DFT results

Formula  System  Method  Remark  d(Si–Si) at the saddle point for the bond being cleaved [angstrom]  Magnitude of the TS imaginary frequency with the slab atoms held fixed [cm-1]  q_Bader(ads) at the TS [e]  ZPE(TS) − ZPE(reactant state) [eV]
Si₃H₈* → SiH₃SiH₂* + SiH₃* on PF₃-precovered (2.6 nm⁻²) Ni/Si-terminated NiSi(111)  A = 1.16 nm²  rev-vdW-DF2  the layer rearranges into a higher form than its reference, and a lower one may exist; a lower path, on which other bonds change too, may exist  2.73  61  0.01  -0.09